DFT results

[r2SCAN] Ti4NiC2 (131) surface (space group No. 63), spin-restricted: surface energy = 2.34 J/m²
[r2SCAN] Ba8Pt7ZrTe8O48 (10-11) surface (space group No. 149) (remark: may be polar): surface energy = 1.01 J/m²
[r2SCAN] Gd4CCl5 (100) surface (space group No. 12): surface energy = 0.16 J/m²
[RPBE] In5Sn2Bi5 (100) surface (space group No. 12): surface energy = 0.19 J/m²
[r2SCAN] Ca2AuZn5 (001) surface (space group No. 63): surface energy = 0.91 J/m²
[r2SCAN+rVV10] Hg2ZnTe3 (22-1) surface (space group No. 9): surface energy = 0.36 J/m²
[r2SCAN] NaAcS2 (0001) surface (space group No. 166): surface energy = 0.39 J/m²
[PBEsol] Ti2CuGa (211) surface (space group No. 123): surface energy = 2.07 J/m²
[r2SCAN+rVV10] AuSi (310) surface (space group No. 63): surface energy = 0.88 J/m²
[r2SCAN] GdNiGa3Ge (space group I4/mmm), (101) surface: surface energy = 0.90 J/m²
[r2SCAN] YSnGe (010) surface (space group No. 63): surface energy = 0.99 J/m²
[r2SCAN] MnMoN2 (001) surface (space group No. 57): surface energy = 1.78 J/m²
[r2SCAN] Ca3Al2O6 (space group P1), (010) surface: surface energy = 1.20 J/m²
[LDA] ordered Hf0.375Zr0.625N (12-32) surface (space group No. 166): surface energy = 2.60 J/m²
[r2SCAN] CsCl-type PdBe (211) surface: surface energy = 1.92 J/m²
[r2SCAN] Ag3AuCd (111) surface (space group No. 8): surface energy = 0.87 J/m²